Computed values

* Ag2ZnF8 (P4/mcc): r2SCAN hole mass (in the ab plane) 2.9 m_e, hole mass (along c) 2.8 m_e
* Cs4CdNi3F12 (R-3m): r2SCAN+U hole mass (in the ab plane) 50 m_e